crystal, system, method, remark, energy of segregation from the same kind of site in bulk NiAl to the most stable site (negative if bound) [eV]
tantalum on the Ni sublattice at the Σ3 (111)[1-10] symmetric tilt grain boundary in NiAl with the CsCl structure, solute coverage of 1.76 nm⁻², r²SCAN, not checked against measurements, -0.72